Calculated properties

r²SCAN predicts that the neutral nitrogen interstitial (N_i) in ordered Mg0.5Zn0.5Pd in I4/mmm (32-atom cell) has a largest host-atom relaxation distance of 0.394 angstrom. r²SCAN predicts that neutral antisite chromium on the iron sublattice (CrFe) in Co2FeCr in I-4m2 (32-atom cell) (remark: doubtful) has a density of states within about 0.4 eV of the Fermi energy of 0.870 states/eV per atom, a spin polarization ratio near the Fermi energy of -56.50 %, a total magnetization of the cell of 20.68 Bohr magnetons and a maximum local spin moment of 2.904 Bohr magnetons.